First-principles data

[Cu(SO₄)(H₂O)₂]⁻ dissolved in water, T-shaped, singlet, ligand bound by 1 sulfuryl O; ligand, in any protonation state: sulfate
functional: B3LYP-D4/C-PCM with 12 explicit outer waters
mean bond length from Cu to the ligand's sulfuryl O: 1.944 Å
average Cu–O distance to the coordinated water molecules: 2.143 Å
count of donated hydrogen bonds to outer-sphere water: 3
total number of HBs accepted from the outer solvating waters: 8